Heusler Ni2HfAl (space group Fm-3m), averaged over orientations, single crystal with fully diffuse surfaces by r2SCAN + a Boltzmann size-effect model (remark: not checked against measurements; its bulk resistivity comes from a calculation that missed its lab check) -> square-wire resistivity at 295 K (5 nm wide) 58.8 μΩ cm, square-wire resistivity at 295 K (10 nm wide) 48.2 μΩ cm, square-wire resistivity at 295 K (20 nm wide) 43.1 μΩ cm, square-wire resistivity at 295 K (50 nm wide) 40.3 μΩ cm
L12 NbRu₃, averaged over orientations, single crystal with fully diffuse surfaces by RPBE + a Boltzmann size-effect model (remark: not checked against measurements; its bulk resistivity comes from a calculation that missed its lab check) -> square-wire resistivity at 295 K (5 nm wide) 24.4 μΩ cm, square-wire resistivity at 295 K (10 nm wide) 19.1 μΩ cm, square-wire resistivity at 295 K (20 nm wide) 16.4 μΩ cm, square-wire resistivity at 295 K (50 nm wide) 14.9 μΩ cm
PdBi (space group P6₃/mmc, no. 194), averaged over orientations, single crystal with fully diffuse surfaces by PBEsol + a Boltzmann size-effect model (remark: not checked against measurements; its bulk resistivity comes from a calculation that missed its lab check) -> square-wire resistivity at 295 K (5 nm wide) 31.0 μΩ cm, square-wire resistivity at 295 K (10 nm wide) 21.0 μΩ cm, square-wire resistivity at 295 K (20 nm wide) 15.9 μΩ cm, square-wire resistivity at 295 K (50 nm wide) 12.9 μΩ cm
β′-MgAg, (111) top surface, current in that plane and perpendicular to [10-1], single crystal with fully diffuse surfaces by r2SCAN + a Boltzmann size-effect model (remark: not checked against measurements; its bulk resistivity comes from a calculation that missed its lab check) -> square-wire resistivity at 295 K (5 nm wide) 20.6 μΩ cm, square-wire resistivity at 295 K (10 nm wide) 12.4 μΩ cm, square-wire resistivity at 295 K (20 nm wide) 8.03 μΩ cm
L12 Mg₃In (space group Pm3̄m, no. 221), (110) top surface, current in that plane and perpendicular to [001], single crystal with fully diffuse surfaces by r2SCAN + a Boltzmann size-effect model (remark: not checked against measurements; its bulk resistivity comes from a calculation that missed its lab check) -> square-wire resistivity at 295 K (5 nm wide) 22.7 μΩ cm, square-wire resistivity at 295 K (10 nm wide) 14.8 μΩ cm, square-wire resistivity at 295 K (20 nm wide) 10.5 μΩ cm
YAu₂ (space group I4/mmm, no. 139), (111) top surface, current along [1-10], single crystal with fully diffuse surfaces by r2SCAN + a Boltzmann size-effect model (remark: not checked against measurements; its bulk resistivity comes from a calculation that missed its lab check) -> square-wire resistivity at 295 K (5 nm wide) 47.8 μΩ cm, square-wire resistivity at 295 K (10 nm wide) 29.6 μΩ cm, square-wire resistivity at 295 K (20 nm wide) 20.5 μΩ cm
LuCd₂ (space group P6/mmm, no. 191), averaged over orientations, single crystal with fully diffuse surfaces by RPBE + a Boltzmann size-effect model (remark: not checked against measurements; its bulk resistivity comes from a calculation that missed its lab check; the phonons aren't converged; the lattice has imaginary phonons at 295 K in one or more functionals) -> square-wire resistivity at 295 K (5 nm wide) 39.8 μΩ cm, square-wire resistivity at 295 K (10 nm wide) 28.0 μΩ cm, square-wire resistivity at 295 K (20 nm wide) 22.1 μΩ cm, square-wire resistivity at 295 K (50 nm wide) 18.8 μΩ cm
CrB-type ZrSi, averaged over orientations, single crystal with fully diffuse surfaces by RPBE + a Boltzmann size-effect model (remark: not checked against measurements; its bulk resistivity comes from a calculation that missed its lab check) -> square-wire resistivity at 295 K (5 nm wide) 62.4 μΩ cm, square-wire resistivity at 295 K (10 nm wide) 38.1 μΩ cm, square-wire resistivity at 295 K (20 nm wide) 25.7 μΩ cm, square-wire resistivity at 295 K (50 nm wide) 18.2 μΩ cm
B19 WIr (space group Pmma), averaged over orientations, single crystal with fully diffuse surfaces by RPBE + a Boltzmann size-effect model (remark: not checked against measurements; its bulk resistivity comes from a calculation that missed its lab check) -> square-wire resistivity at 295 K (5 nm wide) 28.4 μΩ cm, square-wire resistivity at 295 K (10 nm wide) 20.0 μΩ cm, square-wire resistivity at 295 K (20 nm wide) 15.8 μΩ cm, square-wire resistivity at 295 K (50 nm wide) 13.4 μΩ cm
Al₃Ir (space group P6₃/mmc, no. 194), (10-10) top surface, current in that plane and perpendicular to [-12-10], single crystal with fully diffuse surfaces by r2SCAN + a Boltzmann size-effect model (remark: not checked against measurements; its bulk resistivity comes from a calculation that missed its lab check; the lattice has imaginary phonons at 295 K in one or more functionals) -> square-wire resistivity at 295 K (5 nm wide) 95.6 μΩ cm, square-wire resistivity at 295 K (10 nm wide) 69.9 μΩ cm, square-wire resistivity at 295 K (20 nm wide) 53.0 μΩ cm
Zr₄Al₃ (space group P6/mmm, no. 191), averaged over orientations, single crystal with fully diffuse surfaces by PBEsol + a Boltzmann size-effect model (remark: not checked against measurements; its bulk resistivity comes from a calculation that missed its lab check) -> square-wire resistivity at 295 K (5 nm wide) 61.6 μΩ cm, square-wire resistivity at 295 K (10 nm wide) 44.0 μΩ cm, square-wire resistivity at 295 K (20 nm wide) 35.3 μΩ cm, square-wire resistivity at 295 K (50 nm wide) 30.4 μΩ cm
Ta2N (space group P-3m1), (10-11) top surface, current in that plane and perpendicular to [-12-10], single crystal with fully diffuse surfaces by r2SCAN + a Boltzmann size-effect model (remark: not checked against measurements; its bulk resistivity comes from a calculation that missed its lab check) -> square-wire resistivity at 295 K (5 nm wide) 27.8 μΩ cm, square-wire resistivity at 295 K (10 nm wide) 21.2 μΩ cm, square-wire resistivity at 295 K (20 nm wide) 17.9 μΩ cm
δ-Ni₂Al₃, (10-11) top surface, current along [-12-10], single crystal with fully diffuse surfaces by r2SCAN + a Boltzmann size-effect model (remark: not checked against measurements; its bulk resistivity comes from a calculation that missed its lab check) -> square-wire resistivity at 295 K (5 nm wide) 26.1 μΩ cm, square-wire resistivity at 295 K (10 nm wide) 15.5 μΩ cm, square-wire resistivity at 295 K (20 nm wide) 9.91 μΩ cm
CaRh2Ge2 (space group I4/mmm), averaged over orientations, single crystal with fully diffuse surfaces by PBEsol + a Boltzmann size-effect model (remark: not checked against measurements; its bulk resistivity comes from a calculation that missed its lab check) -> square-wire resistivity at 295 K (5 nm wide) 51.6 μΩ cm, square-wire resistivity at 295 K (10 nm wide) 32.9 μΩ cm, square-wire resistivity at 295 K (20 nm wide) 23.3 μΩ cm, square-wire resistivity at 295 K (50 nm wide) 17.7 μΩ cm
W₅Si₃ (space group I4/mcm, no. 140), (101) top surface, current along [11-1], single crystal with fully diffuse surfaces by r2SCAN + a Boltzmann size-effect model (remark: not checked against measurements; its bulk resistivity comes from a calculation that missed its lab check) -> square-wire resistivity at 295 K (5 nm wide) 72.5 μΩ cm, square-wire resistivity at 295 K (10 nm wide) 58.7 μΩ cm, square-wire resistivity at 295 K (20 nm wide) 52.0 μΩ cm
Pt2CdZn (space group P4/mmm), (001) top surface, current in that plane and perpendicular to [100], single crystal with fully diffuse surfaces by r2SCAN + a Boltzmann size-effect model (remark: not checked against measurements; its bulk resistivity comes from a calculation that missed its lab check) -> square-wire resistivity at 295 K (5 nm wide) 36.3 μΩ cm, square-wire resistivity at 295 K (10 nm wide) 20.4 μΩ cm, square-wire resistivity at 295 K (20 nm wide) 12.1 μΩ cm